First-principles data

NiSi2P3 (Imm2, #44), +3% uniaxial strain along [001] | DFT (r2SCAN) | V/N: 17 Å^3/atom